Calculated properties

orthorhombic GeSe, interstitial C (Cᵢ), growth conditions chosen to minimise the dopant's formation energy, C chemical potential 0 eV referenced to the element / r2SCAN+rVV10 with HSE06 band edges (remark: a lower state may be missing; not converged with the cell's size; not checked against measurements) / formation energy with Fermi level at valence band top (charge 0) 3.70 eV
clean (111) surface of platinum, reaction Hf(NMe2)4 → C8H23HfN4* + H* (by C-H scission; Hf(NMe2)4 = tetrakis(dimethylamido)hafnium) at a full inhibitor layer of trimethoxy(propyl)silane (bound by Si(nPr)(OMe)3 → SiC6H15O3* + ½ H2; 1.8 per nm²), 1.67 nm² supercell, gas pressure 10 Pa / transition-state theory on r2SCAN+rVV10 (remark: not checked against measurements; assumes that the H is carried off; with estimated vibrations) / log10 of the net rate per site in s⁻¹, ignoring competing reactions (150 °C) -2.3 / log10 of the net rate per site in s⁻¹, ignoring competing reactions (250 °C) -3.0 / log10 of the net rate per site in s⁻¹, ignoring competing reactions (350 °C) -3.5